Simulation summary

With HSE06, we obtain for a carbon-on-aluminum substitution in wurtzite aluminum nitride (charge 0, spin 1/2, about Cs symmetry, nucleus: Al with 4 N at 1.87 to 1.94 Å, 2.62 Å from the atom with the most spin, mean of 2 alike) (remark: the isotropic part lacks core polarization) an isotropic ²⁷Al hyperfine coupling a of 38.5 MHz and an axial ²⁷Al hyperfine coupling b (A∥ = a + 2b) of 2.26 MHz.
Calculations on a fluorine-on-oxygen substitution neighboring interstitial hydrogen in α-alumina (space group R-3c) (charge +1, spin 1/2, about C1 symmetry, nucleus: Al with 5 O at 1.86 to 1.95 Å, 1 H at 1.93 Å and 1 F at 2.03 Å, 1.93 Å from the atom with the most spin) with HSE06 (remark: this charge is never the stable one; the isotropic part lacks core polarization) yield an isotropic ²⁷Al hyperfine coupling a of -20.6 MHz and an axial ²⁷Al hyperfine coupling b (A∥ = a + 2b) of 3.90 MHz.